Computed values

## low-density non-crystalline InGaZnO4 (mass density 4.75 g/cm³), O atom (bonded to 1 In, 2 Ga and 1 Zn; 2.76 Å from the defect) at an O vacancy holding one H (charge -1; as H on metal; the missing O was bonded to 1 In, 1 Ga and 2 Zn; nearest metals Zn at 1.7 Å, Ga at 2.0 Å, Zn at 2.3 Å, In at 2.5 Å and Zn at 3.2 Å)
r2SCAN meta-GGA results
remark: not checked against measurements; a learned potential made the glass; it may ionize in a larger cell; metals trap two of the electrons, and in HSE06 such forms are almost never as stable as charge +1; without the cell's charged background, about 0.2 eV higher per unit of positive charge; with the core hole its sign may differ
initial-state O 1s core-level shift (CLS) from the mean O binding energy in the defect-free film: 0.13 eV
initial-state contribution to the O 1s binding energy shift, referenced to the same atom with no defect present: -0.17 eV

## initially bare α-quartz SiO2(0001), closed by siloxane bridges, after replacing 2.8 O per nm² by 2 Cl each, 1.44 nm² cell
r²SCAN+rVV10 results
remark: a rebuilt layer, which a real surface needn't reach; from a provisional projection
pre-modification ⟨ICOHP(Si–O)⟩ over unbroken backbonds of outward-displaced surface Si coordinated by 2 added Cl: -9.05 eV
average ICOHP of the intact Si–O back bonds after modification for a lifted surface Si atom bonded to 2 added Cl: -8.56 eV